DFT results

[rev-vdW-DF2] Mo replacing one Ni atom at a depth of 4.4 Å in Ni-terminated δ-Ni2Si(100), lattice constants ordered b < a < c (remark: this method missed its lab check on pure metals; the clean slab may be magnetic): Mo-for-Ni substitutional energy E_subst (reference states: pure solid Mo, pure ferromagnetic solid Ni) = 1.05 eV
[rev-vdW-DF2] Ir_Si in TiSi2(111) (C54 phase, Si termination, depth 0.6 Å), off-site relaxation of Ir, indices for a cell with a < b < c (remark: this method missed its lab check on pure metals; the clean surface is partly reconstructed; metastable, as a structure with a displaced host atom lies lower): Ir-for-Si substitution energy vs. solid iridium and silicon = 0.53 eV, segregation energy relative to the equivalent site 4.4 Å below the surface (negative if this site is favored) = -0.06 eV
[BEEF-vdW on rescaled rev-vdW-DF2 geometries] I_Pt in Pt(111) (site depth 4.6 Å) (remark: the same calculation in rev-vdW-DF2 missed its lab check on pure metals): reaction energy for substituting I for Pt, consuming HI(g) and yielding ½ H2(g) and Pt(s) = 2.03 eV
[rev-vdW-DF2] O_Ti defect 0.8 Å beneath the Si/Ti-terminated (210) surface of TiSi, axes b < c < a, O relaxes off the site (remark: this method missed its lab check on pure metals; metastable, as the impurity lies over 1 eV lower away from the site): incorporation energy of O in place of Ti (vs. gaseous H2O less H2 for O, crystalline Ti for the removed atom) = 2.19 eV, segregation energy relative to the equivalent site 5.1 Å below the surface (negative if this site is favored) = -0.97 eV
[RPBE on rescaled rev-vdW-DF2 geometries] Ta in place of one Al atom 2.2 Å below the Al/Rh-terminated RhAl(110) surface (remark: the same calculation in rev-vdW-DF2 missed its lab check on pure metals): Ta-for-Al substitution energy vs. solid tantalum and aluminum = 1.00 eV, segregation energy relative to the equivalent site 4.3 Å below the surface (negative if this site is favored) = -0.46 eV
[BEEF-vdW on rescaled rev-vdW-DF2 geometries] Si-terminated NbSi2(10-12) with one Nb atom 4.1 Å below the surface replaced by C, structural relaxation displaces carbon from the site (remark: the same calculation in rev-vdW-DF2 missed its lab check on pure metals): ΔE for host + CH4(g) → host with C in place of one Nb + 2 H2(g) + Nb(s) = 7.10 eV
[BEEF-vdW on rescaled rev-vdW-DF2 geometries] As in place of one Si atom in the top plane of the Mo/Si-terminated tetragonal MoSi2(110) surface (remark: the same calculation in rev-vdW-DF2 missed its lab check on pure metals): ΔE for host + AsH3(g) → host with As in place of one Si + 3/2 H2(g) + Si(s) = -0.57 eV, segregation energy relative to the equivalent site 4.5 Å below the surface (negative if this site is favored) = -0.76 eV
[BEEF-vdW on rescaled rev-vdW-DF2 geometries] Hf substituting for one Al atom at a depth of 5.4 Å in Al-terminated Al3Ti(110) (remark: the same calculation in rev-vdW-DF2 missed its lab check on pure metals): Hf-for-Al substitution energy vs. solid hafnium and aluminum = 1.18 eV
[RPBE on rescaled rev-vdW-DF2 geometries] Si-terminated TaSi2(10-12) with one Ta atom 3.3 Å below the surface replaced by Sn (remark: the same calculation in rev-vdW-DF2 missed its lab check on pure metals; metastable, as a structure with a displaced host atom lies lower): energy to substitute tin for tantalum, with solid α-tin and solid tantalum as reservoirs = 4.30 eV
[RPBE on rescaled rev-vdW-DF2 geometries] Mo_Ru in Ru(10-10) (site depth 4.6 Å) (remark: the same calculation in rev-vdW-DF2 missed its lab check on pure metals): Mo-for-Ru substitution energy vs. solid molybdenum and ruthenium = -0.25 eV
[rev-vdW-DF2] S_Rh in Rh(111) (site depth 2.2 Å) (remark: this method missed its lab check on pure metals): incorporation energy of S in place of Rh (vs. gaseous H2S less H2 for S, crystalline Rh for the removed atom) = 0.71 eV, segregation energy relative to the equivalent site 4.3 Å below the surface (negative if this site is favored) = -0.31 eV
[r2SCAN+rVV10 on rescaled rev-vdW-DF2 geometries] Mg substituting for one Si atom in the outermost atomic layer of Si-terminated NiSi2(111) (remark: the same calculation in rev-vdW-DF2 missed its lab check on pure metals): Mg-for-Si substitution energy vs. solid magnesium and silicon = -0.47 eV, segregation energy relative to the equivalent site 4.6 Å below the surface (negative if this site is favored) = -0.15 eV
[rev-vdW-DF2] Mo in place of one Sc atom 0.2 Å below the Al/Sc-terminated Al3Sc(111) surface (remark: this method missed its lab check on pure metals): Mo-for-Sc substitution energy vs. solid molybdenum and scandium = 0.71 eV, segregation energy relative to the equivalent site 4.9 Å below the surface (negative if this site is favored) = -0.76 eV
[RPBE on rescaled rev-vdW-DF2 geometries] Al in place of one Sc atom 2.6 Å below the Sc-terminated ScSi(010) surface, axes c < a < b (remark: the same calculation in rev-vdW-DF2 missed its lab check on pure metals): Al-for-Sc substitution energy vs. solid aluminum and scandium = 2.39 eV
[rev-vdW-DF2] As_Cu in Cu(110) (site depth 1.2 Å), structural relaxation displaces arsenic from the site (remark: this method missed its lab check on pure metals): ΔE for host + AsH3(g) → host with As in place of one Cu + 3/2 H2(g) + Cu(s) = -1.10 eV, segregation energy relative to the equivalent site 3.7 Å below the surface (negative if this site is favored) = -0.60 eV
[r2SCAN+rVV10 on rescaled rev-vdW-DF2 geometries] single B_Mo defect on a site 0.7 Å under the stepped (321) surface of Mo (remark: the same calculation in rev-vdW-DF2 missed its lab check on pure metals): ΔE for host + BH3(g) → host with B in place of one Mo + 3/2 H2(g) + Mo(s) = -0.40 eV, segregation energy relative to the equivalent site 4.0 Å below the surface (negative if this site is favored) = -1.54 eV
[RPBE on rescaled rev-vdW-DF2 geometries] Ga substituting for one Al atom in the outermost atomic layer of Al-terminated RuAl(100) (remark: the same calculation in rev-vdW-DF2 missed its lab check on pure metals): ΔE for host + GaH3(g) → host with Ga in place of one Al + 3/2 H2(g) + Al(s) = -0.81 eV, segregation energy relative to the equivalent site 5.8 Å below the surface (negative if this site is favored) = -0.42 eV
[r2SCAN+rVV10 on rescaled rev-vdW-DF2 geometries] Si-terminated MnP-type RhSi(011) with one Si atom replaced by Cl at a depth of 4.2 Å, lattice constants ordered b < a < c (remark: the same calculation in rev-vdW-DF2 missed its lab check on pure metals): reaction energy for substituting Cl for Si, consuming HCl(g) and yielding ½ H2(g) and Si(s) = 3.56 eV
[BEEF-vdW on rescaled rev-vdW-DF2 geometries] molybdenum substituted for one titanium atom lying 1.3 Å beneath the aluminum-terminated (110) surface of gamma TiAl, indices in the basis of the four-atom cell's lattice vectors (remark: the same calculation in rev-vdW-DF2 missed its lab check on pure metals): Mo-for-Ti substitution energy vs. solid molybdenum and titanium = 0.31 eV, segregation energy relative to the equivalent site 4.2 Å below the surface (negative if this site is favored) = 0.03 eV
[BEEF-vdW on rescaled rev-vdW-DF2 geometries] one O atom in Pd(111) (substitutional site, top surface layer), structural relaxation displaces oxygen from the site (remark: the same calculation in rev-vdW-DF2 missed its lab check on pure metals; metastable, as the impurity lies lower away from the site): incorporation energy of O in place of Pd (vs. gaseous H2O less H2 for O, crystalline Pd for the removed atom) = 2.22 eV, segregation energy relative to the equivalent site 4.5 Å below the surface (negative if this site is favored) = -1.09 eV
[rev-vdW-DF2] substitutional Br at the Ni site 5.0 Å below the Ni/Si-terminated NiSi(010) surface, lattice constants ordered b < a < c (remark: this method missed its lab check on pure metals; metastable, as a structure with a displaced host atom lies lower): energy to replace nickel with bromine, using ferromagnetic solid nickel and gas-phase HBr minus ½ H2 as reservoirs = 5.43 eV
[RPBE on rescaled rev-vdW-DF2 geometries] one Ru atom filling a single W vacancy 1.2 Å beneath the Si-terminated (112) facet of tetragonal-phase WSi2 (remark: the same calculation in rev-vdW-DF2 missed its lab check on pure metals): Ru-for-W substitution energy vs. solid ruthenium and tungsten = -0.76 eV, segregation energy relative to the equivalent site 5.1 Å below the surface (negative if this site is favored) = -0.38 eV
[r2SCAN+rVV10 on rescaled rev-vdW-DF2 geometries] Ga substituting for one Si atom at a depth of 5.1 Å in Si-terminated PtSi(011), lattice constants ordered b < a < c (remark: the same calculation in rev-vdW-DF2 missed its lab check on pure metals): ΔE for host + GaH3(g) → host with Ga in place of one Si + 3/2 H2(g) + Si(s) = -1.88 eV
[r2SCAN+rVV10 on rescaled rev-vdW-DF2 geometries] Rh in place of one Al atom 2.1 Å below the Al/Ni-terminated NiAl(110) surface (remark: the same calculation in rev-vdW-DF2 missed its lab check on pure metals): Rh-for-Al substitution energy vs. solid rhodium and aluminum = 1.36 eV, segregation energy relative to the equivalent site 4.2 Å below the surface (negative if this site is favored) = 0.05 eV
[r²SCAN] substitutional Ag on the W site in amorphous W2C, mean value over the sites sampled (remark: not checked against measurements; a learned potential made the glass): substitution energy with bulk Ag and bulk W as reference states = 1.69 eV
[r2SCAN+rVV10 on rescaled rev-vdW-DF2 geometries] Zn_W in W(110) (site depth 4.4 Å) (remark: the same calculation in rev-vdW-DF2 missed its lab check on pure metals): Zn-for-W substitution energy vs. solid zinc and tungsten = 1.19 eV
[rev-vdW-DF2] Si in place of one Co atom 4.3 Å below the Co/Si-terminated CoSi(100) surface (remark: this method missed its lab check on pure metals; the clean slab may be magnetic): Si-for-Co substitutional energy E_subst (reference states: pure solid Si, pure ferromagnetic solid Co) = 2.60 eV
[rev-vdW-DF2] Cl_Ta in Ta(110) (site depth 2.2 Å), structural relaxation displaces chlorine from the site (remark: this method missed its lab check on pure metals): reaction energy for substituting Cl for Ta, consuming HCl(g) and yielding ½ H2(g) and Ta(s) = 2.49 eV, segregation energy relative to the equivalent site 4.6 Å below the surface (negative if this site is favored) = 0.32 eV
[rev-vdW-DF2] F substituting for one Si atom at a depth of 5.6 Å in Si-terminated ZrSi2(021), axes c < a < b (remark: this method missed its lab check on pure metals): reaction energy for substituting F for Si, consuming HF(g) and yielding ½ H2(g) and Si(s) = 1.19 eV
[RPBE on rescaled rev-vdW-DF2 geometries] Ga substituting for one Si atom at a depth of 6.1 Å in Si-terminated CoSi2(111) (remark: the same calculation in rev-vdW-DF2 missed its lab check on pure metals; the thin clean slab is slightly more stable with its upper planes slid): ΔE for host + GaH3(g) → host with Ga in place of one Si + 3/2 H2(g) + Si(s) = -0.49 eV
[PBEsol on r2SCAN geometries] Rh on W's site in amorphous WSi2, mean over sites (remark: not checked against measurements; a learned potential made the glass): substitution energy with bulk Rh and bulk W as reference states = -0.85 eV
[r2SCAN+rVV10 on rescaled rev-vdW-DF2 geometries] Al_Ir in Ir(111) (site depth 4.4 Å) (remark: the same calculation in rev-vdW-DF2 missed its lab check on pure metals): Al-for-Ir substitution energy vs. solid aluminum and iridium = -1.45 eV